First-principles data

crystal  system  method  Rh Hirshfeld charge (first reactant) [e]  r(Si-H) for the reacting bond of reactant 2 [Å]  Mayer bond index for the Si-H bond that reacts in the second reactant  Hirshfeld charge of the silicon atom in the second reactant [e]
vapor-phase reaction of the amidinate Rh(Me-amd)(CO) with SiH4 yielding RhH(Me-amd)(SiH3)(CO)  Me-amd: N,N'-dimethylacetamidinate  ωB97X-D3(BJ)  0.21  1.48  0.96  0.29